Formula & Space group & Case & Functional & Remark & Result \\
\hline
o-phase Hf$_{0.5}$Zr$_{0.5}$O$_{2}$ MIM stack (TiN(111) electrodes, O excess of 5.6 atoms nm⁻²) & - & Hf atom (bonded to 6 O at 2.05 to 2.37 Å and 1 N at 2.09 Å; bonded to the added N; 2.8 Å into the orthorhombic Hf0.5Zr0.5O2 from the electrode's outer plane that the polarization points towards) at interstitial N (1.5 Å outside the electrode's outer plane that the polarization points towards) in a stack & LAK ΔSCF on r2SCAN geometries & atoms' shifts narrowly missed their lab check; one small model of the interface; the oxide has a head-to-head domain wall; includes a wider rearrangement of the stack; without the defect, a final state screened by an electron from the metal, up to 1 eV under the poorly screened one; a final state screened by an electron from the metal, up to 1 eV under the poorly screened one; the frozen core made Hf's shifts 21% too large in test molecules & Hf 4f CLS vs. the same atom with the defect absent -0.46 eV \\
MoF$_{6}$/a-HfO$_{2}$ (6.7 F nm⁻²) & - & coverage 0.84 × 10¹⁴ cm⁻², molecular state & RPBE-D3//r2SCAN+rVV10 & not checked against measurements; one small patch, and a learned potential made the glass; the surface is metastable, as it has a lower form; a bond of the surface opens & energy of adsorption, negative when adsorption is favorable -0.69 eV \\
bare monoclinic ZrO2(001) & - & ordered monolayer of the sulfonic acid C12H26O3S (R-SO3H → RSO3* + H*, R = dodecyl, H* on a surface anion), 2.48 molecules per nm², 2 per cell & rev-vdW-DF2 & not checked against measurements; the surface may rebuild to a lower form; includes a rearrangement of the surface & per-molecule reaction energy ΔE$_{r}$ (from the uncoated surface and gaseous reactant, ΔE$_{r}$ < 0 favorable) -3.62 eV; energy change per unit area on reaction of the gas with the uncoated surface (negative if energy is released) -9.0 eV/nm² \\
ZrCl$_{4}$* → ZrCl$_{3}$* + Cl* on the Al-terminated D0₂₃ ZrAl$_{3}$(110) surface & - & - & RPBE//rev-vdW-DF2 & this method puts whole depositions too far uphill & ΔE$_{rxn}$ (species adsorbed separately) 0.35 eV \\
reaction Ni(Me-amd)* → Ni(CH3NC(CH3)NCH2)* + H* on Ni/Si-terminated NiSi(010) (axes b < a < c) & - & Me-amd: N,N'-dimethylacetamidinate & harmonic transition-state theory on RPBE//rev-vdW-DF2 & - & log10 of the forward rate constant in s⁻¹ at 200 °C -0.2; log10 of the forward rate constant in s⁻¹ at 300 °C 2.0; log10 of the forward rate constant in s⁻¹ at 400 °C 3.6; common logarithm of the rate constant of the back reaction in s⁻¹ per site, at 300 °C and unit coverages -4.1 \\
clean c-TaN(100) with a distorted structure & - & N atom (in C12H30N4W; bonded to 2 C and W, and to Ta of the surface) of reacted W(NtBu)2(NMe2)2 (split into C10H24N3W (on N and Ta) and C2H6N (on Ta)), at a coverage of 0.65/nm² & PBEsol ΔSCF on r2SCAN+rVV10 geometries & not checked against measurements; the thin slab distorts; the surface is metastable, as it has a lower form; the slab is probably too thin, so it may be 0.4 eV off; other products may be lower & core-level N 1s binding-energy shift (relative to N bonded to 2 C and W in gaseous W(NtBu)2(NMe2)2, after adding the adsorbate-free surface's work function) -1.14 eV \\
an extra Rh atom in hydrogenated amorphous silicon carbonitride (SiCN:H) with 21% H & - & charge +3, Fermi level at mid-gap, mean over cells' lowest sites & DD-PBE0 on r2SCAN geometries & not checked against measurements; the glass is a bond-switching model; the guest binds to a flaw of the glass in some cells & solution energy referenced to the isolated Rh atom -1.79 eV \\
pristine Co(0001) & - & surface Co atom (bonded to 9 Co, and to Cl of the adsorbate; level with the adsorbate-free surface's top heavy atom; one of 6 alike) beside reacted GaCl3 (split into ClGa (on Co) and 2 × Cl (on Co)), at a coverage of 1.19/nm² & RPBE ΔSCF on r2SCAN+rVV10 geometries & its lab check passed, but had no case like this; its calibration, in a metal, may not carry over; other products may be lower; about the mean of a spin-split line & E$_{B}$(Co 2p3/2) (E$_{F}$ = 0, calibrated to one experimental line) 778.06 eV \\
Si vacancy near the interface of nitrided SiO2 on Si(110) & - & 2.7 Å into the Si from interface 1, at a site bonded to 4 Si & DFT-HSE06 & one site in one model; a nearby site is lower; a lower state of another sort isn't counted; the defect moves or rebonds away from this site; includes a wider rearrangement of the stack; its rebonding leaves an atom further out short of a bond; not converged with the cell's size; this method missed its lab check; includes rebonding & vertical trap level E$_{T}$ − E$_{V}$(Si) for charge +1 → 0 0.88 eV; relaxation energy after the vertical transition from charge +1 to 0 0.55 eV; vertical trap level E$_{T}$ − E$_{V}$(Si) for charge 0 → +1 0.06 eV; relaxation energy after the vertical transition from charge 0 to +1 0.26 eV; offset ΔQ of the potential energy minima in the configuration coordinate diagram, +1/0 4.1 amu^½ Å \\
transition state for C penetration into the Al-terminated Al$_{3}$Ta(110) surface & - & θ_C = 1.4 atoms/nm², between the lowest energy minima in the depth ranges 0–2.15 Å and 2.15–5 Å & rev-vdW-DF2 & a whole plane shifted sideways, so it may depend on the slab's size & maximum host-atom displacement 0.49 Å; host-lattice distortion energy E$_{dist}$ 1.54 eV \\
pristine hexagonal La$_{2}$O$_{3}$(0001) & - & reaction La* + Htfac(g) → La(tfac)* + H* (on O) (tfac = trifluoroacetylacetonate) at a top La atom (originally bonded to 6 O), simulation cell with a 1.20 nm² cross-section parallel to the surface & ωB97M-V//r2SCAN+rVV10 & not checked against measurements & reaction energy of ligand uptake -2.20 eV \\
Ga$_{2}$O$_{3}$ in the amorphous state & - & Ga atom (bonded to 4 O; 3.12 Å from the defect) at an O vacancy (charge 0; the missing O was bonded to 3 Ga; nearest metals Ga at 1.4 Å, Ga at 1.6 Å, Ga at 2.3 Å, Ga at 3.1 Å and Ga at 3.6 Å) & DFT-r2SCAN & not checked against measurements; a learned potential made the glass; with the core hole its sign may differ & initial-state gallium 1s core-electron binding energy minus its mean value in the film without defects 0.10 eV; initial-state gallium 1s core-electron binding energy minus that of the same atom without the defect 0.09 eV \\
Si–O bond cleavage in Si(OH)$_{2}$F-OSiH$_{3}$ (a cluster model of SiO$_{2}$) by F⁻ in aqueous solution & - & 2 additional explicit water molecules, 1 M etchant, associative mechanism & PBE0-D3(BJ)/SMD//B3LYP-D4 & this method missed its lab check; the change with temperature is unreliable & base-10 logarithm of the per-bond Eyring rate in s⁻¹ at 80 °C and an etchant concentration of 1 mol L⁻¹ 5.4 \\
cubic yttrium(III) oxide & Ia$\bar{3}$ & $\mathrm{Zr_{Y}}$, at the Y site with 6 O neighbors (average distance 2.28 Å), spin moment 1 μB in the 0 charge state and 0 μB in the -1 charge state, with the 0 charge state in a metastable structure & HISS & this method missed its lab check & acceptor ionization energy (0/-) 5.98 eV; (0/-) acceptor level below the conduction band 0.44 eV \\
amorphous In-Ga-Zn oxide (In:Ga:Zn = 4:1:1) & - & Ga atom (bonded to 4 O; 3.45 Å from the defect) at an O vacancy holding one H (charge -1; as H on metal; the missing O was bonded to 2 In, 1 Ga and 1 Zn; nearest metals Zn at 2.0 Å, In at 2.2 Å, In at 2.3 Å, Ga at 2.5 Å and Ga at 3.3 Å) & DFT-r2SCAN & not checked against measurements; a learned potential made the glass; it may ionize in a larger cell; metals trap two of the electrons, and in HSE06 such forms are almost never as stable as charge +1; without the cell's charged background, about 0.2 eV higher per unit of positive charge; with the core hole its sign may differ & initial-state gallium 1s core-electron binding energy minus its mean value in the film without defects -0.25 eV; initial-state gallium 1s core-electron binding energy minus that of the same atom without the defect -0.06 eV \\
cubic ordered Mg$_{0.25}$Zn$_{0.75}$Se & P$\bar{4}$3m & $\mathrm{Cr_{Zn}}$, atomically ordered alloy & DD-RSH-CAM & this method missed its lab check on levels & zero-phonon line for electron capture in charge state +1 2.86 eV; Franck–Condon shift for electron capture at charge +1 0.49 eV; avg. phonon energy (e⁻ capture at q = +1) 26 meV; S (Huang–Rhys, lower bound) for e⁻ capture at q = +1 18.7; classical electron capture barrier ΔE$_{b}$ (initial charge +1) 2.89 eV; PL band maximum ħω_max for radiative capture of a CBM electron in charge state +1 2.37 eV \\
β-Si$_{3}$N$_{4}$(0001) with 6.0 NH$_{2}$/nm² and 6.0 NH/nm² & - & band of the symmetric C-H stretch of CH2 bonded to C and Si (mixed with the symmetric C-H stretch of CH3 bonded to O; one mode per cell) at the reacting site after the step N-H* + Si(nPr)(OMe)3 → N-Si(nPr)(OMe)2* + MeOH, cell covering 1.5 square nanometres & DFT-PBEsol & not checked against measurements; the product may have lower forms & I$_{IR}$ per cell (E ⊥ surface) 2.0 km/mol \\
an antiparallel bilayer of CdCl2 on SnSe2 in AbC BaC stacking & - & sites lettered from the bottom, anions in capitals, strained to a common lattice & optB86b-vdW & not checked against measurements & potential step ΔV (upper minus lower vacuum) 67.5 mV; frequency of the shearing vibration between rigid layers 15.1 cm-1; layer-breathing phonon frequency with the layers treated as rigid 28.5 cm-1 \\
cubic OsAl & Pm$\bar{3}$m & $\mathrm{Sc_{Al}}$ & DFT-r2SCAN & not checked against measurements & defect formation energy of dissolved Sc, chemical potentials fixed by bulk Sc and bulk Al 0.21 eV \\
pristine Mo(110) & - & Cl atom (bonded to 3 Mo of the surface; one of 3 alike) of reacted SiMeCl3 (split into CH3Si (on Mo) and 3 × Cl (on Mo)), at a coverage of 0.89/nm² & RPBE ΔSCF on r2SCAN+rVV10 geometries & not checked against measurements; other products may be lower & core-level Cl 2p3/2 binding-energy shift (relative to Cl bonded to Si in gaseous SiMeCl3, after adding the adsorbate-free surface's work function) -2.24 eV \\
first intermediate in the aqueous cleavage of the Si-O bond of Si-OH at a corner of the cube Si8O12, whose other corners bear H (a cluster model of SiO2) by HF & - & 3 further explicit waters, etchant at 1 mol/L, associative path; at this point: adduct & ωB97M-V/SMD//B3LYP-D4 & - & Wiberg bond index of the Si–O bond to the leaving group 0.65; intrinsic atomic orbital (IAO) charge on the Si center 1.92 e; IAO partial charge of the leaving oxygen atom -0.82 e; Wiberg bond order (WBO) of the new silicon–fluorine bond 0.49 \\
NiCp(NO) adsorbed on Al-terminated NiAl(100) & - & - & detailed balance with unit sticking on r2SCAN+rVV10//rev-vdW-DF2 & the same calculation in rev-vdW-DF2 missed its lab check on binding energies; an adsorbate's ring lies on the surface, and has nearly left its metal & log₁₀ of the desorption rate coefficient in s⁻¹ at 200 °C -27.0; log₁₀ of the desorption rate coefficient in s⁻¹ at 300 °C -19.1; log₁₀ of the desorption rate coefficient in s⁻¹ at 400 °C -13.6 \\
the reaction SiIOCH3* → SiOCH3* + I* on Si-terminated HfSi(210) (axes b < c < a) & - & - & r2SCAN+rVV10//rev-vdW-DF2 & not checked against measurements & ΔE$_{rxn}$ (species adsorbed separately) -0.04 eV \\
zinc-blende ZnS & F-43m & S on Zn's site, net spin 0 μB at charge +2 and 1 μB at charge +1 & DD-r2SCAN + one-dimensional multiphonon theory with HSE06 coupling & the spin is unsure; a lower electronic state was found; depends on where the coupling is taken; such values missed their lab check badly, and real capture can be far faster & hole-capture cross section of the +1 charge state at 300 K, direct multiphonon process 3.4e-16 cm² \\